DFT results

Compound; Symmetry; Functional; Result
Ba2Rb3Se6U; C2/m; DFT-HSE06; calculated direct gap Eg^dir 2.24 eV
C10H26IKN2O6; P-1; DFT-HSE06; "calculated direct gap Eg^dir 5.95 eV; calculated band gap with SOC 5.67 eV; calculated smallest direct gap including spin–orbit coupling (SOC) 5.67 eV"
Rb2Sb3; Fmmm; r2SCAN+rVV10; "calculated direct gap Eg^dir 0.24 eV; calculated band gap with SOC 0.22 eV"
Pb(IO3)2 (lead iodate); P21/c; DFT-r2SCAN; "calculated direct gap Eg^dir 3.75 eV; calculated band gap with SOC 3.51 eV"
Ra2CoReO6; Fm-3m; DFT-HSE06; calculated direct gap Eg^dir 1.25 eV
C8H5NO2; P-1; DFT-HSE06; "calculated direct gap Eg^dir 3.12 eV; calculated band gap with SOC 3.09 eV"
CaLaO6Ti2; Pc; DFT-HSE06; calculated direct gap Eg^dir 1.30 eV
Sr2P2TeO9; P-1; DFT-HSE06; "calculated direct gap Eg^dir 5.12 eV; calculated band gap with SOC 5.06 eV; calculated smallest direct gap including spin–orbit coupling (SOC) 5.09 eV"
SrAl3AmO7; Cmm2; DFT-r2SCAN; "calculated direct gap Eg^dir 0.81 eV; calculated band gap with SOC 0.52 eV"
CrPSe; P213; DFT-HSE06; calculated direct gap Eg^dir 2.09 eV
O25Ta4Y10; Pm; DFT-r2SCAN; "calculated direct gap Eg^dir 3.96 eV; calculated band gap with SOC 3.81 eV"
BaAg2TeSe4; I222; DFT-HSE06; "calculated direct gap Eg^dir 0.25 eV; calculated band gap with SOC 0.24 eV; calculated smallest direct gap including spin–orbit coupling (SOC) 0.24 eV"
GeLi2O4Pb; Pmn21; DFT-HSE06; "calculated direct gap Eg^dir 4.41 eV; calculated band gap with SOC 4.06 eV; calculated smallest direct gap including spin–orbit coupling (SOC) 4.10 eV"
GeO6PdRh; P42nm; DFT-HSE06; calculated direct gap Eg^dir 1.56 eV
F4GeMn; Pmn21; DFT-HSE06; calculated direct gap Eg^dir 5.09 eV
P2RaZn2; I4/mmm; DFT-HSE06; "calculated direct gap Eg^dir 1.13 eV; calculated band gap with SOC 0.64 eV; calculated smallest direct gap including spin–orbit coupling (SOC) 1.10 eV"